DFT results

formula & space group & system & method & remark & result \\
\hline
chalcopyrite AlCuS$_2$ & No. 122 & - & DFT (r2SCAN) & signs depend on the cell's orientation & Pockels coefficient (r41) -0.16 pm/V; Pockels coefficient (r63) -0.06 pm/V \\
rhombohedral ordered In$_{0.5}$Al$_{0.5}$Sb & No. 160 & point defect H$_\text{i}$ & DD-RSH-CAM & - & transition level above valence band (+1/-1) 0.41 eV; transition level below conduction band (+1/-1) 0.82 eV \\
orthorhombic AuAs$_3$ & No. 25 & 197Au Mössbauer spectrum & DFT (r2SCAN) & - & quadrupole splitting (Au) 0.75 mm/s; field gradient Vzz (Au) 7.10 ×10²¹ V/m²; field gradient's asymmetry (Au) 0.04 \\
AgCuHgGeSe4 & I-4 & - & r2SCAN+rVV10 & - & field gradient Vzz (Ag) 0.57 ×10²¹ V/m² \\
InGaAs$_2$(100) [zincblende (110)]/Cu$_2$O(110) stack & - & - & r2SCAN+rVV10 & - & interface dipole 0.17 eV \\
rhombohedral BiSbTe$_2$S & No. 160 & holes in the valence band & r2SCAN + spin-orbit coupling & The undoped crystal's own electrons and holes change the coefficient by 10 μV/K or more up to 10¹⁸ per cm³ at 300 K, up to 10¹⁹ at 600 K and up to 10²⁰ at 900 K, and the second set's often at heavier doping and lower temperature too. Those values hang on the gap, and on giving electrons and holes the same relaxation time. r2SCAN usually makes a gap too narrow. HSE06 gives these bands a gap of 0.05 eV & Seebeck coefficient at 900 K (doping 1e+18 per cm³) 0 μV/K \\
tetragonal V$_2$CrO$_6$ & No. 136 & - & DFT (r2SCAN) & - & spin wave stiffness 313 meV Å²; exchange stiffness 5.7 pJ/m \\
triclinic MnS$_2$O$_8$ & No. 2 & - & r2SCAN+U+rVV10 & - & shear modulus 30.7 GPa; Young's modulus 73.3 GPa; Poisson ratio 0.19; density 3.19 g/cm³; hydrostatic bulk modulus 27.8 GPa; universal anisotropy index 4.1 \\